Within BEEF-vdW, a (10-10)-oriented slab of Ga2MnMg6 (about 14 Å thick, orientation given in the ordered crystal's axes, with indium in place of the outermost gallium) is found to have a vacuum work function of 4.03 eV.
Within HISS, the (10-10) surface of Mg5Zn (R32) (7.7 Å film) is found to have a vacuum work function of 3.66 eV.